Simulation summary

r2SCAN+rVV10 predicts that Zn2BeO3 [Imm2] has a hole effective mass in the lightest direction of 0.57 mₑ, a m_h* along the heaviest direction of 17.63 mₑ, a depth of the highest opposite-spin valence state below the valence band maximum of 0.00 eV and a VB1–VB2 splitting at the VBM of 0.20 eV.
r2SCAN+rVV10 predicts that LiLa(CN2)2 [P21/m] has a hole effective mass in the lightest direction of 0.63 mₑ, a m_h* along the heaviest direction of 2.06 mₑ, a depth of the highest opposite-spin valence state below the valence band maximum of 0.00 eV and a VB1–VB2 splitting at the VBM of 0.27 eV.
r2SCAN+rVV10 gives CaGeSe2 [Pm] a hole effective mass in the lightest direction of 0.29 mₑ, a m_h* along the heaviest direction of 0.64 mₑ, a depth of the highest opposite-spin valence state below the valence band maximum of 0.00 eV and a VB1–VB2 splitting at the VBM of 2.04 eV.
r2SCAN+rVV10 predicts that RbYCdS3 [Cmcm] has a hole effective mass in the lightest direction of 0.77 mₑ, a m_h* along the heaviest direction of 3.68 mₑ, a depth of the highest opposite-spin valence state below the valence band maximum of 0.00 eV and a VB1–VB2 splitting at the VBM of 0.04 eV.
r2SCAN+U+rVV10 predicts that BaY2NiO5 [Immm] has a hole effective mass in the lightest direction of 0.70 mₑ, a m_h* along the heaviest direction of 8.65 mₑ, a depth of the highest opposite-spin valence state below the valence band maximum of 0.00 eV and a VB1–VB2 splitting at the VBM of 0.58 eV.
r2SCAN+rVV10 predicts that ScInS3 [I41/amd] has a hole effective mass in the lightest direction of 2.21 mₑ, a m_h* along the heaviest direction of 7.70 mₑ, a depth of the highest opposite-spin valence state below the valence band maximum of 0.00 eV and a VB1–VB2 splitting at the VBM of 0.24 eV.
r²SCAN predicts that Mg4ZnO5 [I4/m] has a hole effective mass in the lightest direction of 0.84 mₑ, a m_h* along the heaviest direction of 14.54 mₑ, a depth of the highest opposite-spin valence state below the valence band maximum of 0.00 eV and a VB1–VB2 splitting at the VBM of 0.50 eV.
r2SCAN+rVV10 gives BiGa2S4 [P4/nnc] a hole effective mass in the lightest direction of 1.83 mₑ, a m_h* along the heaviest direction of 4.22 mₑ, a depth of the highest opposite-spin valence state below the valence band maximum of 0.00 eV and a VB1–VB2 splitting at the VBM of 0.00 eV.
r2SCAN+U+rVV10 gives 2H-BaNiO3 [P63/mmc] a hole effective mass in the lightest direction of 2.78 mₑ, a m_h* along the heaviest direction of 4.45 mₑ, a depth of the highest opposite-spin valence state below the valence band maximum of 0.00 eV and a VB1–VB2 splitting at the VBM of 0.00 eV.
r2SCAN+rVV10 gives Ag2Al2SeS3 [C2] a hole effective mass in the lightest direction of 1.43 mₑ, a m_h* along the heaviest direction of 2.35 mₑ, a depth of the highest opposite-spin valence state below the valence band maximum of 0.00 eV and a VB1–VB2 splitting at the VBM of 0.46 eV.
r²SCAN gives HfTiO4 [P-1] a hole effective mass in the lightest direction of 1.46 mₑ, a m_h* along the heaviest direction of 4.06 mₑ, a hole DOS mass of 3.72 mₑ, a VB1–VB2 splitting at the VBM of 0.26 eV, a smallest separation ΔE_min to the next band for near-edge hole states of 0.02 eV and a depth of the highest opposite-spin valence state below the valence band maximum of 0.00 eV.
r2SCAN+rVV10 predicts that Mg2HgCdSe4 [I-42m] has a hole effective mass in the lightest direction of 0.84 mₑ, a m_h* along the heaviest direction of 1.13 mₑ, a depth of the highest opposite-spin valence state below the valence band maximum of 0.00 eV and a VB1–VB2 splitting at the VBM of 0.00 eV.